Simulation summary

Within r2SCAN+rVV10, In<sub>2</sub>O(PO<sub>4</sub>) in P-1, #2 is found to have an enthalpy of formation of -2.15 eV atom⁻¹.
Within r2SCAN+rVV10, Rb<sub>6</sub>CdO<sub>4</sub> in P6<sub>3</sub>mc, #186 is found to have an enthalpy of formation of -1.24 eV atom⁻¹.
Within HSE06, Mg<sub>7</sub>Ta<sub>16</sub>SbO<sub>48</sub> in Fmmm, #69 is found to have an enthalpy of formation of -2.87 eV atom⁻¹.
Within r2SCANh, Ba24Ge7ReO40 in I-4m2 is found to have an enthalpy of formation of -2.70 eV atom⁻¹.
CuAl<sub>15</sub>Sn<sub>8</sub>O<sub>32</sub> in P1, #1 was studied in r2SCAN, where its enthalpy of formation equals -2.55 eV atom⁻¹.
Sc<sub>5</sub>GeAs<sub>2</sub> in Pnma, #62 was studied in r2SCAN+rVV10, where its enthalpy of formation equals -1.13 eV atom⁻¹.
Within PBEsol, La5AsS4 in I4/mmm is found to have an enthalpy of formation of -2.10 eV atom⁻¹.
Within r2SCAN, CaPdSi in P21/c is found to have an enthalpy of formation of -0.82 eV atom⁻¹.
Within revTPSS, A15 Mo<sub>3</sub>Ir is found to have an enthalpy of formation of -0.08 eV atom⁻¹.
Within r2SCAN+rVV10, ordered Mg<sub>0.25</sub>Cd<sub>0.75</sub>CO<sub>3</sub> in R-3, #148 is found to have an enthalpy of formation of -1.73 eV atom⁻¹.
Ga<sub>4</sub>GeC<sub>4</sub> in P6<sub>3</sub>mc, #186 was studied in r2SCAN, where its enthalpy of formation equals 0.48 eV atom⁻¹.
Within r2SCAN, Ba2SrSc2O6 in I4/mmm is found to have an enthalpy of formation of -3.37 eV atom⁻¹.